Calculated properties

Calculations on the (010) Cu2HfS3 surface (space group #11) (t_film = 5.5 Å) with r2SCAN+D3(BJ) yield an electron affinity of 4.85 eV.